| crystal | symmetry | system | functional | remark | result |
|---|---|---|---|---|---|
| InCrGaF6 | C2, #5 | neutral fluorine self-interstitial, 27-atom cell | r²SCAN+rVV10 | - | total magnetic moment per cell 11 μB; largest local magnetic moment (spin contribution) 3.284 μB |
| RbGaF3 | P-1, #2 | - | SCAN+rVV10 | doubtful: it includes the strain energy of another functional's geometry | enthalpy of formation -2.79 eV per atom |
| Cd3Hg2S2Te3 | Cm, #8 | - | PET-OMat-S (machine-learned potential) | - | cell volume per atom 32.2 A^3/atom |
| Ta3MoC2 | P3m1 | - | rev-vdW-DF2 | - | density of states within about 0.4 eV of the Fermi energy 0.343 states/eV per atom |
| Ag3Zn4Al4 | P-1, #2 | - | HISS | - | density of states within about 0.4 eV of the Fermi energy 0.246 states/eV per atom |
| TaTi3C4 | Cmmm, #65 | hafnium-for-titanium substitution (site 1 of 2), 1 in 12 | GGA-PBEsol | - | density of states within about 0.4 eV of the Fermi energy 0.246 states/eV per atom |
| CsKPH | P3m1, #156 | - | HSE | - | a-axis lattice constant 5.532 Å; unit cell dimension c 4.992 Å; mass density 2.560 g/cm^3; mean nearest-neighbour distance 2.434 Å; avg. distance from K to its 6 NNs 3.277 Å |
| Pd20ZnCd3 | I4/mmm, #139 | - | r²SCAN | - | density of states within about 0.4 eV of the Fermi energy 1.169 states/eV per atom; formation energy referenced to the P4/mmm phases of Pd5Zn and Pd5Cd 10.93 meV/atom |
| (1 1 0)-oriented Ti3Mo2Al surface | P4/mmm, #123 | 9.1 Å film | EAM (force field) | - | surface energy 1.49 J/m^2 |
| (10-11)-oriented In3Se2 surface | R-3m, #166 | 10.5 Å film | HSE12 | doubtful: it includes the strain energy of another functional's geometry | surface energy 0.41 J/m^2 |
| ZrTa2C | Cmmm, #65 | - | HSE | - | calculated energy band gap 0.00 eV |
| (1 0 0)-oriented SrMgPtGa2 surface | Imm2, #44 | 4.4 Å film | TM | - | vacuum work function 2.83 eV |
| NbMoCr4 | F-43m | V substituting for Mo, 1 in 4 | TPSS | - | density of states within about 0.4 eV of the Fermi energy 1.260 states/eV per atom |
| Sr2Al7Si | P-4m2, #115 | neutral strontium self-interstitial, 40-atom cell, from the pure elements | r²SCAN+D4 | - | formation energy E_f 3.86 eV |
| CaCu2Sb2O4Se2 | C2/m, #12 | - | HISS | - | density of states within about 0.4 eV of the Fermi energy 0.239 states/eV per atom |
| hafnium triselenide (HfSe3) | P2_1/m, #11 | cadmium-for-selenium substitution (site 2 of 3), 1 in 24 | PET-MAD-S 1.6+D3(BJ) (machine-learned potential) | - | ΔE_sub 0.16 eV |